1. potassium peroxide (Cmce), (110) facet, 7.2 Å slab: MACE-MPA-0+D3(BJ) (machine-learned potential) surface formation energy 0.51 J/m2
2. Zn$_3$Hg$_2$Se$_4$Te (Imm2), (010) facet, 8.4 Å slab: MACE-MPA-0 (machine-learned potential) surface formation energy 0.19 J/m2
3. β-tungsten diphosphide, (100) facet, 7.9 Å slab: r2SCAN surface formation energy 2.59 J/m2
4. lead sulphide (P6$_3$/mmc), (11-20) facet, 10.2 Å slab: MACE-MPA-0 (machine-learned potential) surface formation energy 0.34 J/m2